Simulation summary

P-type carriers in ilmenite-type MgTiO3 was studied in r2SCAN + spin-orbit coupling, where its Seebeck coefficient S at room temperature and doping concentration 1e+18 cm⁻³ equals 818 uV/K, its Seebeck coefficient S at room temperature and doping concentration 1e+19 cm⁻³ equals 620 uV/K, its Seebeck coefficient S at room temperature and doping concentration 1e+20 cm⁻³ equals 422 uV/K and its Seebeck coefficient S at room temperature and doping concentration 1e+21 cm⁻³ equals 228 uV/K.